First-principles data

Q: What does r2SCAN give for a (0001)-oriented surface of C40 NbSi$_2$ (t$_{film}$ = 10.9 Å)?
A: The density of states within about 0.2 eV of the Fermi level is 0.720 states/eV per atom.

Task: estimate the PET-MAD-S 1.6 (machine-learned potential) result for a neutral hydrogen interstitial defect in cubic Pt [Fm$\bar{3}$m] (27-atom host supercell, chemical potentials taken from the elemental phases).
Answer: formation energy 0.54 eV

Task: estimate the PBE result for a (110)-oriented surface of tetragonal V$_2$FePd [P4/mmm] (t$_{film}$ = 7.6 Å) (remark: doubtful).
Answer: work function 4.45 eV

Task: estimate the HSE06@PBE result for a (001)-oriented surface of monoclinic KSbSe$_2$ [P2/c] (t$_{film}$ = 12.5 Å).
Answer: ionization potential 5.31 eV